Computed values

Compound & Space group & System & Theory & Result \\
\hline
rhombohedral CrS2 & R3m, rhombohedral & two-dimensional crystal, 1 ML & HSE06+D3 & electron effective mass 0.66 electron masses \\
trigonal RaAs2O6 & P-31m, trigonal & - & PET-MAD-S 1.6 (machine-learned potential) & volume 14.0 Å³ per atom \\